First-principles data

PBEsol predicts that BaPdAuGa (R3m) has a Debye temperature Θ_D from the average sound velocity of 182.6 K. PBEsol gives the Pd-Cu-Sn compound PdCu2Sn4 (No. 12) a Debye temperature Θ_D from the average sound velocity of 242.6 K. PET-MAD-S 1.6 (machine-learned potential) predicts that GaBPAs (No. 25) has a Debye temperature Θ_D from the average sound velocity of 519.2 K. LDA predicts that LiO2Cl (No. 63) (remark: doubtful: it relaxed to a cell whose proportions differ from the given one's by over 8%) has a Debye temperature Θ_D from the average sound velocity of 394.4 K. PBEsol predicts that BaPd3Ge (barium palladium germanide) (No. 74) has a Debye temperature Θ_D from the average sound velocity of 227.1 K. r2SCAN gives MgHgZn2Se2S2 (No. 8) a Debye temperature Θ_D from the average sound velocity of 242.3 K. r2SCAN predicts that CrVO4-type aluminium orthophosphate has a Debye temperature Θ_D from the average sound velocity of 847.5 K. In experiments on AlPO4 (α-quartz type, P3121), the Debye temperature is 492.5 K (298 K, from elastic constants, ultrasonic pulse). PET-OMat-S (machine-learned potential) predicts that the Mn-Pt-Cd compound MnPt2Cd (No. 123) has a Debye temperature Θ_D from the average sound velocity of 253.8 K. HSE06 gives the Ta-W compound Ta5W2 (No. 12) a Debye temperature Θ_D from the average sound velocity of 293.1 K. PBEsol predicts that the Ta-Ru compound TaRu3 (No. 139) has a Debye temperature Θ_D from the average sound velocity of 438.8 K. MACE-MPA-0 (machine-learned potential) predicts that the Pt-Ni compound Pt5Ni7 (No. 21) has a Debye temperature Θ_D from the average sound velocity of 335.5 K. r2SCAN gives HfTiO4 (Cmmm) (on the lattice of HfGeO4) a Debye temperature Θ_D from the average sound velocity of 503.5 K. r2SCAN gives KRb5Cu2Br4 (potassium rubidium copper bromide) (No. 12) (on the lattice of KRb5Au2Br4) a Debye temperature Θ_D from the average sound velocity of 137.5 K. PBEsol predicts that ZnGeSe (No. 156) has a Debye temperature Θ_D from the average sound velocity of 285.0 K. WC gives CaPb2S3 (P-3m1) a Debye temperature Θ_D from the average sound velocity of 269.9 K. PBEsol predicts that Sr2RuCuZn6 (C2/m) has a Debye temperature Θ_D from the average sound velocity of 242.7 K. MACE-MPA-0 (machine-learned potential) gives the Ta-Pt-Ni compound TaPt2Ni (No. 139) a Debye temperature Θ_D from the average sound velocity of 340.4 K. r2SCAN predicts that Al2BP2As (No. 119) has a Debye temperature Θ_D from the average sound velocity of 560.9 K. PBEsol gives BeMg2Se2Te (No. 156) a Debye temperature Θ_D from the average sound velocity of 256.4 K. PBEsol gives CsCaP (cesium calcium phosphide) (No. 129) a Debye temperature Θ_D from the average sound velocity of 199.4 K. r2SCAN predicts that LuOH (No. 166) has a Debye temperature Θ_D from the average sound velocity of 378.9 K. PBEsol predicts that CaSnN2 (calcium tin nitride) (No. 59) has a Debye temperature Θ_D from the average sound velocity of 406.4 K. r2SCAN predicts that the Ca-Cu-In compound CaCu2In (No. 166) has a Debye temperature Θ_D from the average sound velocity of 264.6 K. PET-MAD-S 1.6 (machine-learned potential) predicts that In2AlP2As (No. 8) has a Debye temperature Θ_D from the average sound velocity of 315.9 K. r2SCAN gives RbCdCl2Br (P4/mmm) a Debye temperature Θ_D from the average sound velocity of 211.4 K. r2SCAN gives the Ti-Cd compound Ti5Cd3 (No. 65) a Debye temperature Θ_D from the average sound velocity of 346.3 K. HSE06 predicts that the Ta-Pb compound Ta2Pb (No. 139) has a Debye temperature Θ_D from the average sound velocity of 283.8 K. HSE06 predicts that CaLaSe2 (calcium lanthanum selenide) (No. 123) has a Debye temperature Θ_D from the average sound velocity of 292.9 K. LDA gives the V-Mn-Co-Pd compound VMnCoPd (No. 47) (remark: doubtful) a Debye temperature Θ_D from the average sound velocity of 553.9 K. PBEsol predicts that MgHgBeS3 (magnesium mercury beryllium sulfide) (No. 156) has a Debye temperature Θ_D from the average sound velocity of 259.6 K. r2SCAN gives lead tungsten oxide (PbWO4) (No. 141) a Debye temperature Θ_D from the average sound velocity of 203.0 K. PBEsol gives Ti5Ir6Al (Immm) a Debye temperature Θ_D from the average sound velocity of 381.4 K.